- Ti2V2Si3Ge (Pm), -1% uniaxial strain along [010]: r2SCAN meta-GGA a-axis lattice constant 4.913 Å, b-axis length 3.604 Å, cell length c 6.393 Å, density ρ 5.201 g/cc, average nearest-neighbor distance 2.452 Å, minimum distance from Si to its nearest neighbors 2.350 Å